tetragonal CoPtNi<sub>3</sub>Al<sub>3</sub> [P4mm], Ni<sub>Co</sub>[0] center, 32-atom cell, from the pure elements / r²SCAN+rVV10 / formation energy -0.19 eV
tetragonal SrScSb [P4/nmm] / DFT (PBEsol) / bulk modulus B<sub>0</sub> 43 GPa
monoclinic Cd<sub>4</sub>HgS<sub>2</sub>Te<sub>3</sub> [Cm] / r2SCAN meta-GGA / crystal density 5.857 g/cm³ / average nearest-neighbour interatomic distance 2.638 Å / cell length a 23.16 Å / lattice constant b 4.461 Å / c-axis lattice parameter 6.253 Å / ∠(a, c) of the conventional cell 105.6 degrees
tetragonal TiCuAl<sub>2</sub> [P4/mmm] / DFT (PBEsol) (remark: doubtful: the average over energy may be far from the value at the Fermi level itself, and can even change the other way) / N(E) within ~0.4 eV of E<sub>F</sub> 0.488 states/eV per atom
tetragonal V<sub>4</sub>W<sub>3</sub>Cr (110) [P4/mmm], 10.7 Å film / WC / work function 4.49 eV
rhombohedral LaSAt [R-3m], Cl<sub>S</sub> center, 1 in 8 / MS1 / total spin moment per cell 0.999 Bohr magnetons / highest spin moment of any atom 0.088 Bohr magnetons
AgP<sub>2</sub>VS<sub>6</sub>, v<sub>S</sub>[0] center (site 1 of 3) in a sheet, 20-atom cell / DFT (PBEsol) (remark: not the ground state; doubtful: a label or description may not fit the structure that was computed) / mean outward displacement of first-shell atoms from the defect site -0.222 Å
CuGePSe [R3m], (11-20) surface, 9.6 Å film / HSE06 hybrid DFT / IP 5.33 eV
tetragonal Cs<sub>2</sub>TiBr<sub>5</sub>I [I4mm], V<sub>Ti</sub>[0] center, 36-atom cell, from the pure elements / PET-OMat-S+D3(BJ) (machine-learned potential) / formation energy 5.82 eV
Mn2Au9Ag [P4/mmm] / PBEsol+DMFT (remark: not the ground state) / maximum long-time d-shell magnetic moment in the paramagnetic phase 3.900 Bohr magnetons / maximum equal-time d-shell moment 3.972 Bohr magnetons
TaGe2 [P6222], Ni substituting for Ge (site 2 of 2), 16.7% Ni / WC / N(E) within ~0.4 eV of E<sub>F</sub> 0.603 states/eV per atom
VIn3O6 [R3] / r2SCAN meta-GGA / crystal density 6.730 g/cm³ / average nearest-neighbour interatomic distance 2.067 Å / cell length a 5.415 Å / c-axis lattice parameter 14.32 Å / mean nearest-neighbour (NN) distance of indium for a coordination number of 6 2.198 Å / mean nearest-neighbour (NN) distance of vanadium for a coordination number of 6 2.049 Å
NbSnS2Se2 [C2/m], sheet, 2 layers / r2SCAN meta-GGA / N(E) within ~0.2 eV of E<sub>F</sub> 0.435 states/eV per atom
KNbO3 [P4mm], Br substituting for O (next to 1 Nb), 1 in 18 / HSE06 hybrid DFT / computed widest gap in the density of states around E<sub>F</sub> 2.924 eV / computed energy separation between the highest filled and lowest empty states 0.000 eV
TaWS4 [Pmmn], Nb substituting for Ta, 1 in 4 / DFT-LDA / N(E) within ~0.4 eV of E<sub>F</sub> 0.469 states/eV per atom
hexagonal Nb<sub>2</sub>IrAl<sub>3</sub> [P6<sub>3</sub>/mmc] / r2SCAN meta-GGA / volume per atom 15.4 Å3/atom